Calculated properties

PBEsol on r2SCAN geometries gives an O vacancy (2.0 Å into the amorphous Al2O3 from the electrode's outer plane; nearest its centre are Al at 1.6 Å, Ta at 2.0 Å and O at 2.6 Å) in a stack of TaN(001)/a-Al2O3/TaN(001) stack with 4.8 extra O atoms per nm² (remark: atoms' shifts narrowly missed their lab check; one small model of the interface; the stack has a lower, rebuilt form; a lower structure may be missing) an initial-state Ta 4f binding energy shift due to the defect, for a single atom 3.5 Å from the defect centre of -0.10 eV, an initial-state O 1s binding energy shift due to the defect, for a single atom 3.6 Å from the defect centre of -0.13 eV, an initial-state Ta 4f BE shift due to the defect for the atom with the lower of 2 distinct values 3.6 Å from its center of -0.02 eV, an initial-state Ta 4f core-electron binding energy shift (ΔCEBE) induced by the defect on one atom lying 3.6 Å from its centre, the higher in value of 2 classes at that radius of 0.30 eV and an initial-state O 1s binding energy shift due to the defect, for a single atom 3.7 Å from the defect centre of 0.00 eV.